DFT results

crystal  symmetry  functional  absolute value of eQV_zz/h at the iridium nucleus [MHz]  highest nuclear quadrupole resonance frequency of iridium [MHz]
IrSrBa$_{4}$  C2/c, no. 15  DFT-r2SCAN  149  79.4